Computed values

A free-standing [0001] nanowire (d = 1.18 nm) of MoP in P-6m2, #187 (24 atoms per unit cell, composition Mo12P12, T = 300 K, transport along the wire axis) was studied in DFT-r2SCAN (remark: not checked against measurements; magnetic here, unlike the bulk, perhaps spuriously; functionals differ widely on its moments; another spin state competes; another spin state is nearly tied, and may conduct very differently), where its (σ/τ)/(σ/τ)_bulk at equal constant τ equals 0.447 and its proportion of the ballistic conductance G_bal in the spin channel with the higher transmission equals 50 %.
Within PBEsol on r2SCAN geometries, migration of the Ir interstitial in TaSi2 in P6_222, #180 (remark: not checked against measurements) is found to have an energy barrier for migration parallel to [100] of 1.93 eV, a barrier to long-range 3D migration of 2.33 eV and a highest saddle-point energy along the Ir diffusion path relative to bulk Ir of 4.67 eV.
A Zn atom (bonded to 3 O; to 5 O without the defect; 2.73 Å from the defect) at an O vacancy holding one H (charge -1; as H on metal; the missing O was bonded to 2 In, 1 Ga and 1 Zn; nearest metals In at 1.7 Å, Ga at 2.0 Å, In at 2.4 Å, Zn at 2.7 Å and Zn at 3.4 Å) in amorphous InGaZnO4 of low density (4.75 g/cm³) was studied in DFT-r2SCAN (remark: such values missed their lab check; a learned potential made the glass; it may ionize in a larger cell; metals trap two of the electrons, and in HSE06 such forms are almost never as stable as charge +1; the sign means little, as η is near 1), where its C_Q(⁶⁷Zn) equals -44.8 MHz and its quadrupolar asymmetry equals 0.93.
the reaction Ir(C2H4)2(Cp)* → Ir(C2H4)(Cp)* + C2H4* on Ir(111) was studied in harmonic transition-state theory on r2SCAN+rVV10//rev-vdW-DF2 (remark: the same calculation in rev-vdW-DF2 missed its lab check on barriers; an adsorbate's ring lies on the surface, and has nearly left its metal; only an estimate, as no saddle converged), where its log₁₀(k_−1/s⁻¹), reverse step, per site with θ = 1 for each reacting adsorbate, T = 300 °C equals -20.7.
Within r2SCAN on HSE06 geometries, a pair made of a vanadium atom occupying a Si lattice site and interstitial F in 4H-SiC (4H polytype, charge -1, spin 1/2, on the hexagonal site of Si, about Cs symmetry, nucleus: C with 3 Si at 1.83 to 1.90 Å and 1 V at 2.03 Å, 2.03 Å from the atom with the most spin, mean of 3 alike) (remark: in a test radical the isotropic part was over 25% off the all-electron value) is found to have a carbon-13 contact hyperfine coupling of -16.6 MHz and a dipolar ¹³C hyperfine coupling constant T (A∥ = a_iso + 2T) of -1.30 MHz.
Pt_2 on clean Si(100)-p(2×2) with buckled dimers (lowest-energy structure found, surface reactions included) was studied in r2SCAN+rVV10 (remark: this method missed its lab check; an atom lies within the surface; it reacts with the surface, and a lower structure may well be missing), where its energy gain per atom on clustering of isolated adatoms (positive if clustering is favourable) equals 0.67 eV and its energy per atom relative to the bulk metal equals -0.28 eV.
Within binary-encounter-Bethe (BEB) theory on G0W0 levels//ωB97X-D3(BJ), gaseous ZrO2 (name: zirconium dioxide) (remark: not checked against measurements) is found to have a total electron ionization cross section at 70 eV of 9.23 Å², a total electron ionization cross section at 100 eV of 9.16 Å², a total electron ionization cross section at 200 eV of 7.55 Å², a total electron ionization cross section at 500 eV of 4.58 Å² and a total electron ionization cross section at 1000 eV of 2.81 Å².
Within DFT-r2SCAN, a pair made of a C atom occupying a P lattice site and a Si atom occupying an In lattice site in InP (charge 0, atom: C with 1 Si at 1.87 Å and 3 In at 2.30 Å, part of the defect) is found to have a QTAIM atomic charge of C in the ground state of -1.59 e.
An O atom (bonded to 2 In and 2 Zn; 2.87 Å from the defect) at an O vacancy (charge +2; the missing O was bonded to 2 In and 2 Zn; nearest metals Zn at 2.1 Å, Zn at 2.2 Å, In at 2.3 Å, In at 2.8 Å and In at 3.3 Å) in amorphous In-Zn mixed oxide with a molar In-to-Zn ratio of 1:1 was studied in HSE06 on r2SCAN geometries (remark: such values missed their lab check; a learned potential made the glass), where its nuclear quadrupole coupling constant C_Q of ¹⁷O equals 2.42 MHz.
A pair made of substitutional O and substitutional Sn in cubic diamond (C) (charge -1, spin 1/2, about C1 symmetry, nucleus: C with 3 C at 1.48 to 1.50 Å and 1 Sn at 2.52 Å, with the most spin) was studied in DFT-HSE06, where its carbon-13 contact hyperfine coupling equals 150 MHz, its dipolar ¹³C hyperfine coupling constant T (A∥ = a_iso + 2T) equals 73.2 MHz, its Voronoi spin population of the atom equals 0.616 electrons, its PAW-sphere s spin population of the atom equals 0.034 electrons and its atomic p spin population ρ_p (PAW sphere) equals 0.397 electrons.
Migration of the Ar interstitial in Co in Fm-3m, #225 (FM spin configuration) was studied in r2SCAN + harmonic transition-state theory on rescaled RPBE geometries and vibrations (remark: not checked against measurements; the small cell strains the interstitial, raising its energy; the small cell strains the saddle, raising its energy; this functional tends to overestimate metals' moments; most of the impurity would be trapped at vacancies, so a measured diffusivity would be lower), where its log₁₀[D(100 °C)/(m² s⁻¹)] equals -15.3, its log₁₀[D(400 °C)/(m² s⁻¹)] equals -11.2, its log₁₀[D(800 °C)/(m² s⁻¹)] equals -9.3, its diffusion E_a (local Arrhenius slope, 400 °C) equals 0.68 eV and its common logarithm of the diffusion frequency factor D₀ in m²/s at 400 °C equals -6.1.
Within r2SCAN+rVV10, the etch step *TiCl + HF(g) → *TiCl-F + H (on 1 O) (HF splitting its H-F bond) on chlorinated rutile TiO2(110), with 2.6 terminal Cl and 2.6 bridging Cl per nm² (1.15 nm² cell) (remark: includes the strain of a crowded layer; other bonds change too; sensitive to the slab's thickness; the product isn't quite the equation's) is found to have a zero-point contribution to the reaction energy, referenced to the separated reactants and taken to the product of 0.09 eV.
Within DFT-HSE06, a pair made of a Ca atom occupying an Al lattice site and a S atom occupying a N lattice site in AlN (charge +1, spin 1/2, about Cs symmetry, nucleus: Ca with 4 N at 2.16 to 2.47 Å and 1 S at 2.47 Å, part of the defect, 2.18 Å from the atom with the most spin) (remark: the isotropic part lacks core polarization) is found to have a principal ⁴³Ca hyperfine coupling smallest in magnitude of -2.98 MHz, a middle principal ⁴³Ca hyperfine interaction constant by absolute value of -3.33 MHz and a principal ⁴³Ca hyperfine coupling largest in magnitude of -31.8 MHz.
Within DFT-r2SCAN, vacancy-assisted Ni migration in Ru2Al3 in I4/mmm, #139 (substitutional on the Al site, paired with V_Al) is found to have a Bader atomic charge of nickel in the transition-state configuration of -0.65 e, a transition-state nickel magnetic moment of 0.71 μB, a transition-state relaxation volume of -9.1 Å³, a minimum Ni-Al distance at the transition state of 2.44 Å and a minimum Ni-Ru distance at the transition state of 2.53 Å.
Ag on Zr's site in HfZrO4 in Cmmm was studied in DFT-HSE06, where its FWHM at 300 K of the luminescence from electron capture by a centre of charge -2 equals 0.66 eV.
An unsupported (0001) film with a thickness of 1.86 nm, made of Ti in P6_3/mmc, #194 (conduction along [11-20] at 300 K, 8 atomic planes thick) was studied in RPBE on rescaled r2SCAN geometries (remark: not checked against measurements; functionals differ widely on its moments), where its ballistic Landauer conductance per width equals 14.4 G₀/nm, its area-specific ballistic conductance G_bal/A equals 0.596 ×10¹⁵ S/m², its ratio of ballistic conductance per cross-sectional area to that of the bulk equals 0.961, its (σ/τ)/(σ/τ)_bulk at equal constant τ equals 0.821 and its relative contribution of the majority spin channel to the total ballistic conductance equals 52 %.
The band of the antisymmetric Ga-N stretch of NH bonded to three Ga (11 modes per cell) on GaN(10-10), with one F on each top Ga and one H on each top N (cell area 1.0 nm²) was studied in DFT-PBEsol (remark: less sure, as it couples to atoms that were held), where its intensity-weighted band centre (harmonic) equals 575 cm^-1.
Within r2SCAN+rVV10, the reaction Ge-Ge + H2O → Ge-OH + H-Ge of one molecule with one Ge-Ge bond in amorphous GeSe network (at one 2.59 Å bond picked for a low transition state and for a low product, with the attacked Ge bonded to 2 Se and 1 Ge, and the leaving Ge to 3 Se and 1 Ge at angles of 107°, 116° and 122° to the bond, in the product) (remark: a learned potential made the glass) is found to have a separation between the attacked Ge and the departing Ge of 4.99 Å, an internuclear distance r between the attacked germanium and the oxygen of the attacking molecule of 1.83 Å, an O(molecule)–H(transferred) distance of 3.43 Å and a distance between the leaving Ge and the transferred H of 1.53 Å.
Zn on Ga's site next to interstitial H in β-Ga2O3 in C2/m (on the Ga site with 4 O neighbours at a mean 1.84 Å, net spin 1 μB at charge +1 and 0 μB at charge 0) was studied in r2SCAN + one-dimensional multiphonon theory with HSE06 coupling (remark: the host also self-traps holes; from an extrapolated curve; such values missed their lab check badly, and real capture can be far faster), where its σ_p (direct multiphonon, 300 K, q = 0) equals 6.7e-18 cm².
Within r2SCAN ΔSCF on r2SCAN+rVV10 geometries, a C atom (bonded to 3 H and C; 2.1 Å above the adsorbate-free surface's top heavy atom; one of 2 alike) of intact adsorbed SiH3(NiPr2) on clean m-HfO2(-111) (surface coverage 0.76 nm⁻²) (remark: not checked against measurements; at best metastable, as a reacted form is lower) is found to have a C 1s core-level shift (CLS) from the line of C with bonds to 3 H and to C in gas-phase SiH3(NiPr2) of -0.33 eV, a C 1s chemical shift in the initial-state approximation, referenced to carbon bonded to 3 H and one C in the free SiH3(NiPr2) molecule of 0.81 eV and a core-hole screening contribution to the C 1s binding energy shift with respect to C bound to 3 H and another C in gaseous SiH3(NiPr2) of -1.14 eV.
Cl interstitial in amorphous In-Ga-Zn-O (In:Ga:Zn = 4:2:3) (site-averaged) was studied in HISS + transition-state theory with r2SCAN prefactors (remark: a learned potential made the glass; not checked against measurements; a lower hop is often missed; one hop doesn't show how mobile it is), where its log10 of the lowest-barrier hop rate per second, charge -1, Cl moving to another site, at 100 °C equals -4.0, its log10 of the lowest-barrier hop rate per second, charge -1, Cl moving to another site, at 250 °C equals 0.8 and its log10 of the lowest-barrier hop rate per second, charge -1, Cl moving to another site, at 400 °C equals 3.5.
Within ωB97M-V//ωB97X-D3(BJ), the gas-phase oxidative addition CoH(PF3)3 + SiH2Cl2 → CoH(SiH2Cl)Cl(PF3)3 (remark: this method missed its lab check on activation energies) is found to have an enthalpy barrier at 298 K with respect to the free reactants on the singlet potential energy surface of -10.8 kJ/mol.
a single Rh adatom at a close-packed step of Au(100) was studied in RPBE (remark: the same calculation in r2SCAN+rVV10 missed its lab check on metal adatoms; the adatom is metastable, as it's lower once it enters or rearranges the surface; functionals disagree on its spin), where its adsorption energy at the step foot, relative to the free atom (negative = bound) equals -3.391 eV.
Within RPBE//rev-vdW-DF2, cyclo-C(CH2CH3)(SiCl)CHCHCHCH_ads at the Co/Si-terminated CoSi2(110) surface (remark: the same calculation in rev-vdW-DF2 missed its lab check) is found to have a formation energy relative to CH4(g), SiH4(g), HCl(g) and H2(g) of 7.33 eV.
gaseous Cu(acac)(PMe3)⁺ (doublet, cation of: (acetylacetonato)(trimethylphosphine)copper) was studied in ωB97X-D3(BJ), where its Cu partial atomic charge (Hirshfeld) equals 0.61 e, its Hirshfeld charge on the acac ligand equals -0.07 e, its total Hirshfeld charge on trimethylphosphine (PMe3) equals 0.46 e, its Hirshfeld spin density on Cu equals 0.65, its Hirshfeld spin population on the acetylacetonato ligand equals 0.29 and its Hirshfeld spin density on the trimethylphosphine ligand equals 0.07.
The band of the Al-Cl stretch of Cl bonded to Al and Mo (2 modes per cell) at the reacting site after the step MoCl5 → MoCl4* + Cl* on clean Al(111) (cell area 1.1 nm²) was studied in rev-vdW-DF2 (remark: such values missed their lab check in r2SCAN+rVV10; the product may have lower forms), where its intensity-weighted band centre (harmonic) equals 316 cm^-1.
the reaction Al(CH3)3Br* → Al(CH3)3* + Br* on Al-terminated Al3Ta(110) precovered with 8.6 C per nm² (1.4 nm² cell) was studied in RPBE//rev-vdW-DF2 (remark: the surface itself rearranges; the layer rearranges into a lower form than its reference; the layer has a lower arrangement that the search missed; counts from the reactant's rearranged layer; may include a further rebuilding of the surface), where its activation barrier relative to the adsorbed reactant equals 0.94 eV.
Bi on Mo's site in free-standing monolayer 2H-MoSe2 was studied in r2SCAN+rVV10 (remark: not checked against measurements), where its formation energy when neutral (from solid Bi and bcc Mo) equals 5.17 eV.
Within RPBE//rev-vdW-DF2, AlCl3 adsorbed on the mixed aluminum/cobalt-terminated (110) face of CoAl already covered with 6.6 chlorine atoms per square nanometer (surface cell area 0.91 nm²) (remark: the same calculation in rev-vdW-DF2 missed its lab check on clean surfaces; the layer rearranges into a higher form than its reference, and a lower one may exist; an adsorbed state may be short-lived) is found to have an E_ads (negative if bound) of 0.52 eV.
Within a mean-field microkinetic model on r2SCAN+rVV10//rev-vdW-DF2 (worse than guessing on published processes), IrSi deposition on the Si-terminated (011) face of IrSi (indexed with b < a < c) by thermal ALD with successive exposures to (η5-cyclopentadienyl)bis(η2-ethene)iridium(I) and SiH3Cl (doses: 10 Pa for 2 s then 100 Pa for 10 s, with 5 s purges) (remark: this model missed its lab check; growth from the precursor alone may be false; the model has no sink for the precursor's carbon, so any that stays limits growth; some by-products' volatility is assumed; no growth of IrSi, with solid SiC favoured; that may be false, as this functional puts deposition too far uphill) is found to have a net Si GPC at 300 °C of 0.0056 atoms/nm².
Within DFT-r2SCAN, a Zn atom (bonded to 4 O; 2.37 Å from the defect) (the higher in shift of 2 such) at interstitial H (charge -1; as H on metal; nearest metals Zn at 1.6 Å, Zn at 2.4 Å, Zn at 2.4 Å, Zn at 2.7 Å and Zn at 3.2 Å) in amorphous In-Zn mixed oxide with a molar In-to-Zn ratio of 1:3 (remark: not checked against measurements; a learned potential made the glass; usually not the lowest form at this charge; includes a lasting rearrangement of the glass; without the cell's charged background, about 0.2 eV higher per unit of positive charge; with the core hole its sign may differ) is found to have a Zn 1s BE shift (initial state only) vs. mean Zn BE of the defect-free film of -0.05 eV and an initial-state Zn 1s core-level binding energy shift relative to the same atom in the defect-free structure of -0.15 eV.
Within LAK + Landauer transport, the θ-CuAl2 (112)[1-10] STGB with interstitial F (1.21 solutes per nm² of boundary) (remark: the same calculation in r2SCAN missed its lab check on pure metals' clean boundaries; may include another fault beside the boundary; a lower structure may exist; may not be converged) is found to have a ΔRA relative to the clean boundary of 0.126 fΩ m², an area-normalized resistance of 0.738 fΩ m², a 1 − T̄ (T̄ = mean electron transmission probability) of 41.8 % and an area-normalised Landauer conductance, G/A of 0.5668 ×10¹⁵ S/m².